Calculations on Au4KLaO8 (I-4) (biaxially strained by +2% in the (001) plane) with HSE06@PBE yield a computed band gap of 3.3 eV.
With PBE+D4, we obtain for AgBiOTe (P4/nmm) (remark: doubtful: the gap is so narrow that the bands may be crossed or inverted) a computed band gap of 0.0 eV.
With LDA, we obtain for ordered Hg0.5Zn0.5O (Cmmm) (+3.6% axial strain along [100] at fixed cross-section) a computed band gap of 0.0 eV.
With PBE, we obtain for Cd2SeSO8 (Pm) (+2% biaxial strain in the (001) plane, other dimensions held) a computed band gap of 2.1 eV.